First-principles data

With SevenNet-l3i5+D3(BJ) (machine-learned potential), we obtain for a sheet of PAsO4 [Pnma] (1 layer) an energy of cleavage of 0.81 J m-2.